First-principles data

NiW2 (Fm-3m), on the lattice of NiCu2
functional: r²SCAN
mean density of states in a window of roughly ±0.2 eV centred on EF: 0.942 states/eV per atom
mean Fermi speed: 4.771 10⁵ m/s
maximum site-projected spin moment: 0.000 μB

NiFe (R-3m, No. 166)
functional: GGA-PBE
mean density of states in a window of roughly ±0.2 eV centred on EF: 0.891 states/eV per atom
mean Fermi speed: 3.542 10⁵ m/s
spin polarisation near the Fermi level: -48.49 %
maximum site-projected spin moment: 2.455 μB
measured: Fe0.5Ni0.5 (alloy, Fm-3m): ordered moment 2.54 μB (single crystal, for Fe, 300 K, disordered, neutron scattering)

Co3SeSn2Te (R3m, No. 160)
functional: GGA-PBEsol
mean density of states in a window of roughly ±0.2 eV centred on EF: 0.651 states/eV per atom
spin polarisation near the Fermi level: 14.17 %
maximum site-projected spin moment: 0.221 μB

Ti4CdAlC2 (P-6m2, No. 187), -0.8% (10-10) biaxial strain
functional: AM05
mean density of states in a window of roughly ±0.2 eV centred on EF: 0.511 states/eV per atom